At the r2SCAN level, Ru migration by the interstitial mechanism in Ta2C (space group P-3m1) (remark: not checked against measurements; a lower, disordered structure isn't counted) shows a migration barrier within the (001) plane of 2.30 eV, a barrier to long-range 3D migration of 3.21 eV and a transition-state solution energy of Ru, highest saddle, vs. elemental bulk Ru of 8.94 eV.